First-principles data

ordered ZnTe0.75S0.25 (P-43m) / HSE06 (remark: doubtful: it includes the strain energy of another functional's geometry) / E_mix (ref. ZnS and ZnTe, both F-43m): 43.88 meV/atom